Calculated properties

[r²SCAN+rVV10] Au₃Cl₈Rb₃ [C2/c]: electron mass (at 18° from [101]) = 0.24 m_e, electron mass (at 5° from [10−1]) = 5.0 m_e, electron mass (along b) = 11 m_e
[r²SCAN+rVV10 shifted to the HSE06 gap] Br₈H₂PuRb [P-1]: refractive index at 589 nm (at 46° from a) = 2.05, refractive index at 589 nm (at 44° from c) = 2.06, refractive index at 589 nm (at 45° from b) = 2.48
[r2SCAN meta-GGA] GaSbZr₄ [P4/mcc]: permittivity at 633 nm (ε1) = 4.1, permittivity at 633 nm (ε2) = 20
[r²SCAN+rVV10] BeN₆O₁₄ [Fdd2]: mean Bader basin volume (Be) = 1.4 Å³, mean Bader basin volume (N) = 6.9 Å³, mean Bader basin volume (O) = 14.0 Å³
[r²SCAN+rVV10] Ag₂CaSb₂Sr [P-3m1]: quadrupole coupling size (Ca) = 0.218 MHz, highest NQR line (Ca) = 0.047 MHz, field gradient Vzz (Ag) = 14.4 ×10²¹ V/m², field gradient's asymmetry (Ag) = 0.00, field gradient Vzz (Sb) = -12.2 ×10²¹ V/m², field gradient's asymmetry (Sb) = 0.00
[r²SCAN+rVV10] Bi₄In₂S₉ [P-3c1]: gap slope with pressure = 6.5 meV/GPa, calculated gap slope with log volume = -0.48 eV, calculated least direct gap slope with log volume = -0.48 eV, hydrostatic bulk modulus = 72.9 GPa
[r²SCAN+rVV10 shifted to the HSE06 gap] CuNaTe₃U [Cmcm]: refractive index at long wavelengths = 2.85, electronic permittivity = 8.14, refractive index at 589 nm = 3.51, birefringence at long wavelengths = 0.312, birefringence at 589 nm = 0.949, onset of direct absorption at 1 per μm = 1.91 eV
[r2SCAN meta-GGA] B₄NbV [Immm]: nearest neighbours (B–B) = 1.76 Å, nearest neighbours (Nb–B) = 2.37 Å, nearest neighbours (V–B) = 2.37 Å
[r2SCAN meta-GGA] BeGeO₄Rb₂ [Fddd]: nearest neighbours (Be–O) = 1.67 Å, nearest neighbours (Ge–O) = 1.76 Å, nearest neighbours (Rb–O) = 2.97 Å
[r²SCAN+rVV10] Br₆H₂Re [P2₁/c]: mean Bader charge (Re) = 1.45 e, mean Bader charge (H) = 0.28 e, mean Bader charge (Br) = -0.34 e
[r2SCAN meta-GGA] Al₄NiSc₅ [P4/mmm]: states at the Fermi level per eV per atom of its element (Sc 3d) = 0.51, states at the Fermi level per eV per atom of its element (Ni 3d) = 0.46, states at the Fermi level per eV per atom of its element (Al 3p) = 0.14
[r²SCAN+rVV10] AuPd₃Te₈ [C2/m]: electrons per atom (filled shells, Pd 4d) = 9.1, band centre from the Fermi level (filled shells, Pd 4d) = -3.75 eV, electrons per atom (filled shells, Au 5d) = 9.5, band centre from the Fermi level (filled shells, Au 5d) = -5.14 eV, electrons per atom (filled shells, Te 5s) = 1.9, band centre from the Fermi level (filled shells, Te 5s) = -11.68 eV
[r2SCAN meta-GGA] Ga₂LaNi₄Y₂ [C2/m]: nearest neighbours (Ni–Ga) = 2.43 Å, nearest neighbours (La–Ni) = 2.77 Å, nearest neighbours (Y–Ni) = 2.81 Å
[r2SCAN meta-GGA] Ca₅O₁₄Te₃ [Cmce]: hole mass (along a) = 2.1 m_e, hole mass (along b) = 2.7 m_e, hole mass (along c) = 42 m_e
[r²SCAN shifted to the HSE06 gap] Ca₃P₄ [Fdd2]: refractive index at 589 nm (along a) = 4.37, refractive index at 589 nm (along b) = 3.50, refractive index at 589 nm (along c) = 4.09
[r2SCAN meta-GGA] Ga₂PtRhSr [I-4m2]: field gradient Vzz (Ga) = 1.47 ×10²¹ V/m², field gradient's asymmetry (Ga) = 0.12, quadrupole coupling size (Ga) = 6.09 MHz, highest NQR line (Ga) = 3.05 MHz